DFT-PBEsol run on Al3In2ScN6(10-10) slab [P31m], 9.8 Å thick film finished: surface energy = 1.52 J/m2
DFT-PBEsol run on Al8TaTi3 [Imm2], neutral vacant Ti site (site 3 of 3), 24-atom supercell finished: mean outward shift of the defect site's first shell of neighbours = -0.021 Å, largest shift of a host atom = 0.061 Å
DFT-PBEsol run on Pb3Sn [P63/mmc], (0001) surface, 11.3 Å film finished: surface energy = 0.36 J/m2
DFT-PBE run on ordered Hf0.25Zr0.75O2 [Amm2], neutral antisite Hf on the Zr sublattice (site 1 of 2), 24-atom cell, chemical potentials of the pure elements (remark: doubtful: it includes the strain energy of another functional's geometry) finished: defect formation energy = -0.18 eV
r²SCAN+D3(BJ) run on Al2GaN3 [Cm], neutral vacant N site (site 6 of 6), 24-atom cell, chemical potentials of the pure elements (remark: doubtful: it includes the strain energy of another functional's geometry) finished: defect formation energy = 6.08 eV
DFT-PBE run on In2Au, thin film exposing the (111) face, thickness ≈ 11 Å, Si substituted for the outermost In finished: work function = 4.72 eV
r²SCAN+rVV10 run on ordered InBr0.5I0.5 [Amm2] (remark: doubtful: it includes the strain energy of another functional's geometry) finished: energy of formation = -0.79 eV/atom
DFT-r2SCAN run on MoW2Ge2Si4 [C2/m] finished: density of states within about 0.2 eV of the Fermi level = 0.085 states/eV per atom
PBE+D3(BJ) run on Hf3TiS4Se4 [P3m1], neutral Se vacancy (site 1 of 4), 48-atom cell, from the pure elements (remark: doubtful) finished: defect formation energy = 3.56 eV
PET-MAD-S 1.6+D3(BJ) (machine-learned potential) run on tetradymite-type Sb2SeTe2 [R-3m], isolated sheet, 2 layers thick finished: cleavage energy = 0.35 J/m2
PBE0@PBE run on CdPSe3 [R-3], sheet, 1 layer finished: calculated smallest direct gap = 3.227 eV
PBE+D3(BJ) run on Ga8Te4Se3S [P3m1] (remark: doubtful: the cell and its end members may not have kept one structure) finished: energy of mixing from Ga2TeSe and Ga2TeS in the P-6m2 structure = 1.220 meV/atom
DFT-PBE run on GaMgN(100) slab [P4/nmm], 7.9 Å thick film finished: density of states within about 0.2 eV of the Fermi level = 0.185 states/eV per atom
DFT-PBEsol run on AlGa2In2P5(010) slab [Imm2], 6.0 Å thick film finished: ionization energy = 5.20 eV
DFT-PBE run on Zr2SrBaO6 [P4/mmm] finished: lattice constant a = 4.202 Å, lattice constant c = 8.403 Å, density = 5.635 g/cm³, mean distance to the nearest neighbour = 2.265 Å, mean distance from Sr to its 12 nearest neighbours = 2.944 Å
DFT-r2SCAN run on Ge2BiSbS5 [Cm] (remark: doubtful: the cell and its end members may not have kept one structure) finished: energy of mixing from Ge2Bi2S5 and Ge2Sb2S5 in the Cm structure = -1.532 meV/atom
MACE-MPA-0 (machine-learned potential) run on GaScAl2O6 [R3] finished: energy of formation = -2.95 eV/atom
DFT-PBEsol run on hcp silver(10-10) slab [P63/mmc], 12.3 Å thick film finished: work function = 4.53 eV; vs observed: Ag (phase not stated): work function = 4.26 eV (relatively uncertain, photoemission)
DFT (LDA) run on cobalt monoboride(001) slab [Pnma], 7.8 Å thick film finished: surface energy = 3.84 J/m2
DFT-r2SCAN run on palladium (remark: doubtful) finished: density of states within about 0.4 eV of the Fermi level = 1.593 states/eV per atom
DFT-PBE run on 1T-niobium disulfide [P-3m1], neutral vacant S site, in-plane strain: +1% biaxial, plane: (0001), cell size: 27 atoms, μ_Nb at the Nb-rich limit (remark: doubtful: it includes the strain energy of another functional's geometry) finished: defect formation energy = 0.07 eV
DFT-r2SCAN run on BiSbSeTe2 [R3m], isolated sheet, 3 layers thick (remark: doubtful) finished: electron affinity = 4.61 eV
rSCAN run on ordered Sn0.25Si0.75(010) slab [Fmm2], 4.8-Å-thick slab passivated with hydrogen finished: electron affinity = 3.90 eV
DFT-PBEsol run on PbFCl-type barium hydride chloride finished: lattice constant a = 4.349 Å, lattice constant c = 7.089 Å, density = 4.305 g/cm³, mean distance to the nearest neighbour = 2.813 Å, shortest distance between two atoms = 2.628 Å; vs observed: a = 4.408, c = 7.202 Å (PbFCl type), density = 4.08 g/cm³ (PbClF type, 298 K)